Sn2Rh [I4/mcm], geometry optimized at the r²SCAN level | LAK | Sharvin conductance per unit area through the (001) plane: 0.431 ×10¹⁵ S/m² | Sharvin conductance per unit area through the (100) plane: 0.562 ×10¹⁵ S/m² | Sharvin conductance per unit area through the (110) plane: 0.519 ×10¹⁵ S/m² | Sharvin conductance per unit area through the (101) plane: 0.480 ×10¹⁵ S/m² | Sharvin conductance per unit area through the (111) plane: 0.490 ×10¹⁵ S/m²